First-principles data

Within r2SCAN+rVV10, MgSb2Te4 (R-3m) is found to have a square root of the per-axis mean-square displacement (MSD) of Mg at 298 K of 0.123 angstrom, a square root of the per-axis mean-square displacement (MSD) of Sb at 298 K of 0.120 angstrom and a square root of the per-axis mean-square displacement (MSD) of Te at 298 K of 0.109 angstrom.

monoclinic Cr2TiS4 (C2/m) was studied in r2SCAN meta-GGA (remark: may be too low, without LO-TO splitting), where its phonon cutoff frequency equals 361 cm-1.